FePdAs2Se2 (P21) by GGA-PBE (remark: doubtful: the gap is so narrow that the bands may be inverted) → effective mass of electrons 0.31 m_e
ordered YTa0.5Nb0.5O4 (#71) by AM05 → effective mass of electrons 1.01 m_e
InGaS2 (R3m), sheet, 2 layers by revPBE+D3(BJ) → effective mass of electrons 0.22 m_e
ordered BiSbS1.5Te0.5Se (#6) by PBE+D3 → effective mass of electrons 0.20 m_e
ordered Ta0.75Nb0.25N (#5) by GGA-PBEsol (remark: doubtful) → effective mass of electrons 0.49 m_e
α-V2O5, two-dimensional crystal, 2-layer-thick film by LDA → effective mass of electrons 2.16 m_e
Ga2BAl3N6 (#157) by GGA-PBEsol → effective mass of electrons 0.29 m_e
PbCaB4C4 (#97) by GGA-PBE → effective mass of electrons 0.29 m_e
Zn5S4Te (I-4m2) by LDA → effective mass of electrons 0.13 m_e
BiGa6PO14 (#160) by WC → effective mass of electrons 0.50 m_e
InAlO3 (R32) by GGA-PBE → effective mass of electrons 0.25 m_e
ordered BiOBr0.75Cl0.25 (#107) by PBE+D3(BJ) → effective mass of electrons 0.41 m_e
Na6AsPS4Se4 (#1) by GGA-PBEsol → effective mass of electrons 0.50 m_e
Bi3SbSeTe5 (#8), two-dimensional crystal, 1 ML by r²SCAN+D3(BJ) → effective mass of electrons 0.12 m_e
ordered Mg0.5Zn0.5GeO2 (#6) by MS2 → effective mass of electrons 0.39 m_e
SnHfGeSi3N8 (#6) by GGA-PBE → effective mass of electrons 0.36 m_e